PBEsol run on trigonal Hf2N2S [P-3m1], under an applied pressure of 6 GPa finished: calculated smallest direct gap = 1.932 eV
BEEF-vdW run on L12 Pt3Pb [Pm-3m] finished: formation energy = -0.10 eV per atom
HISS+SOC run on tetragonal AuCuHgSnS4 [I-4] finished: volume = 22.4 Å³ per atom
PBEsol run on rhombohedral Sr2FeCuO6 [R-3], using the Sr2FeAuO6 cell parameters finished: mean distance to the nearest neighbour = 2.057 Å, mean distance from the Cu site to its 6 nearest neighbours = 2.037 Å
HISS run on monoclinic ordered In0.5Al0.5S [C2/c] finished: calculated band gap = 0.98 eV
r2SCAN+rVV10 run on alpha-tin monoselenide [Pnma], uniaxial [100] strain of +1.6% (remark: without LO-TO splitting) finished: highest zone-center phonon frequency = 192 cm⁻¹
r2SCAN run on Ag2S3 [Fdd2] (remark: doubtful) finished: formation energy = 0.18 eV per atom
LDA run on trigonal HfSSe [P3m1], under an applied pressure of 0.5 GPa finished: volume = 21.6 Å³ per atom
PBEsol run on cubic CuAl3 [Pm-3n] finished: resistivity at 300 K = 17.3 μΩ cm
evGW@r2SCAN run on monoclinic ordered Cs0.5Rb0.5SnF3 [Pm], using the CsRbGe2F6 cell parameters finished: calculated smallest direct gap = 4.833 eV
MACE-MPA-0 (machine-learned potential) run on rhombohedral CrMo3Ru2 [R-3m], (11-20) plane strained biaxially by -2.4% finished: energy relative to the unstrained cell = 22.26 meV/atom, mean in-plane stress, positive in tension = -10.65 GPa
PET-OMAD-S (machine-learned potential) run on LaRu2In2C [P4/mmm] finished: bulk modulus = 137 GPa